According to PBEsol, ordered In0.5Al0.5As0.25Sb0.75 (space group No. 25) (-1.6% biaxial strain parallel to (100)) has a hole mass (harmonic mean over directions) of 0.097 m_e, an energy relative to the unstrained cell of 4.837 meV/atom and a mean in-plane stress, positive in tension of -1.612 GPa.
According to WC, a sheet of TiBr2 has a calculated smallest direct gap of 0.378 eV.
At the RPBE level, Pb2Ge2C (space group Cm) (remark: doubtful: it includes the strain energy of another functional's geometry) shows a formation energy of 0.6 eV per atom.
At the PBEsol level, ordered CdS0.4Se0.2Te0.4 (space group No. 160) (-2% biaxial strain parallel to (0001)) shows an energy relative to the unstrained cell of 6.526 meV/atom and a mean in-plane stress, positive in tension of -1.670 GPa.